Simulation summary

Within r2SCAN, a B(Ga) center in corundum-type Ga₂O₃ (neutral charge state, relaxed off-site B configuration) is found to have a B–O distance for the 3 nearest O atoms among the neighbors of B and of its initial site of 1.41 Å, a B–O stretching force constant for the 3 nearest O atoms among the neighbors of B and of its initial site of 16.6 eV/Å², an interatomic distance between B and the 4th through 6th closest of the oxygen atoms adjacent to it or to its unrelaxed position of 2.86 Å and a longitudinal spring constant between boron and its 4th through 6th nearest oxygen atoms among the neighbors of its relaxed and initial positions of -1.0 eV/Å². N on O's site in amorphous In-Ga oxide (In:Ga = 1:5) (at an O site originally bonded to Ga at 1.85 Å, Ga at 1.90 Å, Ga at 1.91 Å) was studied in HSE06 (relaxed in HSE06) (remark: a learned potential made the glass; not checked against measurements, and a related check on crystals missed; one site in one model), where its effective correlation energy U equals -0.54 eV. Within r²SCAN + Boltzmann transport, MgAlSi (Pnma, #62) (remark: this method missed its lab check) is found to have a ρ_a(373 K), phonon-limited of 46.4 μΩ cm, a ρ_b(373 K), phonon-limited of 10.6 μΩ cm, a phonon-limited electrical resistivity along c at 373 K of 13.9 μΩ cm and a directionally averaged electron-phonon resistivity at 373 K of 16.0 μΩ cm. Within B2GP-PLYP-D3(BJ)//ωB97X-D3(BJ), the gas-phase dissociative electron attachment e⁻ + Co(iPr-amd) → Co + iPr-amd⁻ (iPr-amd: N,N'-diisopropylacetamidinato) (remark: not checked against measurements; spin-contaminated; an electronic state is unsure) is found to have a minimum energy thermochemically required for the reaction at 0 K of 0.67 eV. the gas-phase ion-pair formation e⁻ + i-C3F7OCH3 → CH3OC(CF3)2⁺ + F⁻ + e⁻ (parent molecule: heptafluoroisopropyl methyl ether) was studied in B2GP-PLYP-D3(BJ)//ωB97X-D3(BJ) (remark: not checked against measurements), where its minimum energy thermochemically required for the reaction at 0 K equals 9.39 eV. the solution-phase exchange [TeO(OH)₅]⁻ + C₃H₄O₄ ⇄ [Te(C₃H₂O₄)(OH)₅]⁻ + H₂O (solvent: water) (ligand, in any protonation state: malonate) was studied in r²SCAN-D4/SMD//B3LYP-D4 with 12 explicit outer waters (remark: not checked against measurements, and ωB97M-V/SMD's mean absolute error on binding constants is 1.8 log units), where its log10 equilibrium constant (25 °C) equals -1.3. Within HSE06//r²SCAN+rVV10, the removal of one surface atom as H2O(g) on m-ZrO₂(1̄11), initially bare, θ(HCl) = 6.8 nm⁻² (cell area 1.33 nm²) (remark: not checked against measurements; a rebuilt layer, which a real surface needn't reach; an upper bound) is found to have an energy required for removal at the least strongly held site found, any ligands being taken from the surface of 1.09 eV. Within RPBE ΔSCF on r²SCAN+rVV10 geometries, an F atom (bonded to C) of intact adsorbed CF on clean Rh(111) surface (coverage 1.01 × 10¹⁴ cm⁻²) (remark: its lab check passed, but had no case like this) is found to have a F 1s core-level binding energy relative to E_F (calibrated against one experimental peak) of 685.80 eV. Within PBE0-D3(BJ) on r²SCAN+rVV10 geometries, the reaction La-O + HF → La-F + H-O of one molecule with one La-O bond in amorphous La2Si2O7 (at one 2.46 Å bond picked as typical, with the attacked La bonded to 6 O, and the leaving O to 1 Si and 2 La at angles of 120° and 132° to the bond) (remark: the same calculation in r2SCAN+rVV10 missed its lab check on reaction energies; a learned potential made the glass; other bonds change too; the search is unsure in glasses with a metal; the molecule falls apart with no barrier) is found to have an energy change on reaction, starting from the free gas and the gas-free glass (negative when favoured) of -0.35 eV. Within PBE0-D3(BJ)//ωB97X-D3(BJ), the complex of Co(SiH₃)(CO)₃ with SiH₃CH₂CHCH₂ resulting from gas-phase silyl group transfer between Co(CH₂CHCH₂)(CO)₃ and Si₂H₆ (multiplicity = 1) (remark: not checked against measurements) is found to have a ΔH(298 K) relative to separated reactants of -61.6 kJ mol⁻¹. one Re atom on free-standing monolayer 1H-MoS2 with a vacancy of one Mo and all its six S neighbours (where it lands, in a periodic sheet of 74 atoms) was studied in HSE06+rVV10 on r²SCAN+rVV10 geometries, where its E_HOMO − E_vac (atom side) equals -6.10 eV and its lowest unoccupied level relative to vacuum on the atom side equals -5.21 eV. Within r2SCAN, polar o-HfO₂ with 18.8% of the cations replaced by Ga and 4.69% of the O sites left vacant as compensation (cell relaxed to zero stress, single Hf₂₆Ga₆O₆₁ SQS, all units switched together through Pbcm, oxygen penetrating the cation planes) (remark: the same calculation in r2SCAN+rVV10 missed its lab check; real films switch at far lower fields) is found to have an intrinsic E_c from the steepest slope of the path (forward) of 18.1 MV/cm and an intrinsic coercive field for backward switching, from the steepest slope of the energy path of 20.8 MV/cm. An In atom (bonded to 6 O; 3.06 Å from the defect) at interstitial H (charge -1; as H on metal; nearest metals In at 1.7 Å, In at 2.1 Å, Zn at 2.9 Å, Ga at 3.0 Å and In at 3.1 Å) in a-In–Ga–Zn–O with cation ratio In:Ga:Zn = 4:2:3 was studied in LAK on r²SCAN geometries (remark: such values missed their lab check, which had only other elements; a learned potential made the glass; usually not the lowest form at this charge), where its quadrupole coupling constant C_Q of ¹¹⁵In equals 72 MHz. Within CCSD(T)//PBE0-D3(BJ), the gas-phase reaction Ti(CH3)2Cp2 → TiCp2 + C2H6 (remark: not checked against measurements) is found to have a molar reaction enthalpy at 298 K of 41.6 kJ mol⁻¹. a substrate-free ultrathin film of anatase-type TiO₂ (parent space group I41/amd, (001) orientation, 8 cation layers) (no adsorbates) was studied in r²SCAN on r²SCAN+rVV10 geometries (remark: not checked against measurements; these methods wrongly put other TiO2 phases below rutile), where its excess energy over the rutile-type (P42/mnm) bulk crystal equals 219.2 meV per cation and its relative energy of the corresponding bulk phase (bulk rutile, P42/mnm, taken as zero) equals -42.5 meV per cation. Within TASK, interstitial hydrogen near the interface between Si₄O₅N₂ and Si(001) (z = 4.3 Å into a-Si₄O₅N₂ (z = 0 at interface 1), nearest bonded atoms 1 N at q = +1 and 1 Si at q = -1) (remark: one site in one model; one charge is only metastable; the same calculation in HSE06 missed its lab check) is found to have an energy of the +1/0 charge transition level above the valence-band maximum of silicon of 1.27 eV and an energy of the 0/-1 charge transition level above the valence-band maximum of silicon of -0.54 eV. Within r²SCAN+rVV10 with HSE06 band edges, a Siᵢ center in h-BN (best-case growth conditions for incorporation, μ_Si = 0 eV with the elemental standard state as zero) (remark: a lower state may be missing; not checked against measurements) is found to have an E_form at the VBM (q = +1) of 3.90 eV, an E_form at the VBM (q = 0) of 6.49 eV, an E_form at the VBM (q = -1) of 10.49 eV, an E_form at the VBM (q = -2) of 15.35 eV and a defect formation energy with E_F halfway between the VBM and CBM of 6.49 eV. a free-standing (01-11) film of 6 cation layers cut from hexagonal (P-3m1) La2O3 (indexed on a 3.9 × 3.9 × 6.1 Å cell, 2×1 cell, with 3 H2O taken up on each face per 55 Å² cell) was studied in LDA on r²SCAN+rVV10 geometries (remark: not checked against measurements), where its energy relative to the bulk hexagonal (P-3m1) phase and free H2O at 0 K equals -143.0 meV per cation. an isolated pair of neutral Ti and Kr atoms (lowest electronic state found) was studied in scalar-relativistic r²SCAN, where its HOMO energy at 1.2 Å equals -3.66 eV, its HOMO energy at 1.3 Å equals -3.00 eV, its HOMO energy at 1.4 Å equals -2.69 eV, its HOMO energy at 1.5 Å equals -3.06 eV, its HOMO energy at 1.6 Å equals -3.10 eV and its HOMO energy at 1.8 Å equals -3.29 eV. An O atom (bonded to 3 In and 1 Zn; 2.86 Å from the defect) at an O vacancy (charge +2; the missing O was bonded to 3 In and 1 Ga; nearest metals Ga at 2.1 Å, In at 2.5 Å, In at 2.5 Å, In at 2.7 Å and In at 3.3 Å) in a-In–Ga–Zn–O with cation ratio In:Ga:Zn = 3:1:1 was studied in r2SCAN (remark: such values missed their lab check; a learned potential made the glass), where its ¹⁷O quadrupolar coupling constant C_Q equals 2.05 MHz and its EFG tensor asymmetry equals 0.71. the gas-phase electron-impact dissociative ionization SrI + e⁻ → Sr⁺ + I + 2e⁻ was studied in PBE0-D3(BJ)//ωB97X-D3(BJ) (remark: not checked against measurements; the neutral has a lower form), where its minimum energy thermochemically required for the reaction at 0 K equals 8.65 eV. Within r²SCAN on r²SCAN+rVV10 geometries, the reaction Si-H + H2 → Si-H + H2 of one molecule with one Si-H bond in hydrogenated amorphous silicon carbide (SiC:H) with 42% H (modelled as Si40C44H60) (at one 1.48 Å bond picked as typical, with the attacked Si bonded to H at 1.48, C at 1.84, C at 1.88 and C at 1.95 Å, and the leaving H to 1 Si) (remark: the same calculation in r2SCAN+rVV10 missed its lab check on reaction energies; the glass is a bond-switching model; an exchange, so it measures only a rearrangement of the glass) is found to have an overall reaction energy from the separated molecule and glass to the reacted glass and gaseous by-product (negative if exothermic) of 0.00 eV. An N atom (in C9H22N3, which has no bond to the surface; bonded to H and 2 C) of reacted N,N'-diisopropyl-N'',N''-dimethylguanidine (turned into C9H22N3 (with H from the slab, with no bond to the surface)) on (101)-oriented α-cristobalite SiO₂ with a single-silanol surface concentration of 4.9 × 10¹⁴ cm⁻² (coverage 0.61 × 10¹⁴ cm⁻²) was studied in r²SCAN on r²SCAN+rVV10 geometries (remark: other products may be lower), where its N Bader charge (ground state) equals -1.29 e, its final-state Bader charge of N, including the core-hole charge equals -1.22 e and its adsorbate Bader electron gain in the core-hole state (overstates charge transfer) equals 0.07. the addition reaction WOCl₄ + N₂H₄ → W(NH₂NH)(OH)Cl₄ in the gas phase was studied in transition-state theory with Eckart tunneling on CCSD(T)//ωB97X-D3(BJ) (remark: not checked against measurements; may be far slower at low pressure; its basis overbinds saddles with such heavy atoms, so the barrier is probably too low), where its log10 rate constant (cm3 molecule-1 s-1, 100 °C, high-P limit) equals -20.2, its log10 rate constant (cm3 molecule-1 s-1, 200 °C, high-P limit) equals -19.2, its log10 rate constant (cm3 molecule-1 s-1, 300 °C, high-P limit) equals -18.5 and its log10 rate constant (cm3 molecule-1 s-1, 400 °C, high-P limit) equals -18.0. Within RPBE//rev-vdW-DF2, the Si-terminated (210) surface of TiSi (indexed with b < c < a) with a layer of adsorbed O atoms (A = 0.97 nm²) (remark: not checked against measurements; the surface itself rearranges; at best metastable in rev-vdW-DF2; may be far too high, as forms that rebuild the surface were set aside) is found to have an average formation energy per adsorbed species at 19.5 per square nanometre, relative to O₂ in the gas phase of -3.16 eV. A (650)-oriented surface of Ag (Fm3̄m, #225) (vicinal to (110), no surface reconstruction) was studied in LDA on rescaled PBEsol geometries (remark: not checked against measurements), where its E_surf equals 1.39 J m⁻². In experiments on Ag (Fm-3m), the mean surface energy is 1.14 J/m² (crystal-vapour). polar orthorhombic Hf₀.₅Zr₀.₅O₂ whose cation sites are 3.12% Y and 3.12% Gd, with 1.56% of the O sites vacant to compensate (zero stress, single Hf₁₅Zr₁₅YGdO₆₃ SQS, single domain, axis 1 ∥ long axis, axis 3 ∥ P (fluorite reference)) was studied in r2SCAN (remark: not checked against measurements), where its piezoelectric tensor element e33 equals -1.32 C/m2, its piezoelectric tensor element e31 equals -1.58 C/m2, its piezoelectric tensor element e32 equals -1.60 C/m2, its piezoelectric tensor element e15 equals -0.25 C/m2 and its piezoelectric tensor element e24 equals 0.63 C/m2. Within r²SCAN+rVV10, a Si dangling bond (backed by three Si, a centre of the Pb family) near the interface of SiO₂-covered Si(110) capped with HfO₂ (0.9 Å into the Si from interface 1, the upper (110) face of Si against SiO2, total charge 0, reaction: Si• + H2 → Si-H + H) (remark: one path at one site in one model; the released atom ends up bonded, not free; the same calculation in HSE06 missed its lab check) is found to have a ΔE_IS vs. DB⁰ + H₂(g) of 0.29 eV, a transition-state energy relative to the isolated neutral dangling bond and gas-phase H₂ of 1.62 eV, an E_FS relative to neutral DB + H₂(g) of 0.71 eV and a ΔE(∞), reactants and products each at infinite separation of 1.63 eV. Within harmonic transition-state theory on rev-vdW-DF2, splitting of chemisorbed Ta(CH₃)₂Cl into adsorbed Ta(CH₃)₂ and a chlorine adatom on Si-terminated TaSi₂(101̄2) (remark: this method missed its lab check on barriers; the surface itself rearranges) is found to have a log10 k_fwd (s⁻¹) at 200 °C of 7.1, a log10 k_fwd (s⁻¹) at 300 °C of 8.2 and a log10 k_fwd (s⁻¹) at 400 °C of 9.0. Within HSE06 on r²SCAN geometries, an O atom (neighbours Ga at 1.84 Å (which has 3 O), Ga at 1.87 Å (4 O), Zn at 1.97 Å (4 O); 3.18 Å from the defect) at an O vacancy holding one H (charge 0; as H on metal; the missing O was bonded to 1 Ga and 2 Zn; nearest metals Zn at 1.8 Å, Zn at 2.1 Å, Zn at 2.7 Å, Zn at 2.8 Å and Ga at 2.8 Å) in amorphous Ga-Zn-O with Ga:Zn = 1:5 (remark: not checked against measurements; a learned potential made the glass; the structure isn't a minimum in HSE06; this form is never the stable one in HSE06) is found to have a one-third of the trace of the ¹⁷O hyperfine tensor of -59.1 MHz, a ¹⁷O HFC tensor principal value of least magnitude of -42.2 MHz, a principal value of A(¹⁷O) with the second-largest magnitude of -43.0 MHz and a largest-magnitude principal component of the oxygen-17 hyperfine interaction of -92.1 MHz. An O atom (neighbours Zn at 2.02 Å (which has 4 O), Zn at 2.04 Å (4 O), In at 2.12 Å (5 O), Zn at 2.21 Å (5 O); 2.69 Å from the defect) at an O vacancy (charge +2; the missing O was bonded to 2 In and 1 Zn; nearest metals Zn at 2.1 Å, In at 2.2 Å, In at 2.3 Å, In at 3.3 Å and Zn at 3.5 Å) in a-In–Ga–Zn–O with cation ratio In:Ga:Zn = 2:1:3 was studied in r²SCAN ΔSCF (remark: not checked against measurements; a learned potential made the glass; without the cell's charged background, about 0.2 eV higher per unit of positive charge), where its E_B(O 1s) − ⟨E_B(O 1s, defect-free film)⟩ equals 0.04 eV. Si_ad on free-standing ML 2H-WS₂ was studied in r²SCAN+rVV10 with spin–orbit coupling (remark: such values missed their lab check), where its (2+/1+) charge transition level above the VBM equals -0.24 eV, its (2+/1+) charge transition level below the CBM equals 1.96 eV, its CTL (+2/+1) w.r.t. vacuum equals -5.97 eV, its (1+/0) charge transition level above the VBM equals 0.52 eV, its (1+/0) charge transition level below the CBM equals 1.19 eV and its CTL (+1/0) w.r.t. vacuum equals -5.20 eV.